First-principles data

r2SCAN+rVV10 gives AgMg(110) on Sc2O3(110) an interfacial separation of 2.13 Å.
r2SCAN+rVV10 gives Pd(111) on AlPO4(10−12) (berlinite structure) an interfacial separation of 2.06 Å.
r2SCAN+rVV10 gives Ni(111) on TiAl-terminated Ti3AlN(111) an interfacial separation of 1.97 Å.
r2SCAN+rVV10 predicts that Mo(110) on AlPO4(10−12) has an interfacial separation of 1.36 Å.
r2SCAN+rVV10 gives Ni(001) on YAlO3(001) an interfacial separation of 1.64 Å.
r2SCAN+rVV10 predicts that Fe(110) on LaScO3(100) has an interfacial separation of 1.60 Å.
r2SCAN+rVV10 gives Rh(111) on HfO2(111) (baddeleyite structure) an interfacial separation of 1.73 Å.
r2SCAN+rVV10 gives Ni(001) on LaAlO3(10−10) an interfacial separation of 1.49 Å.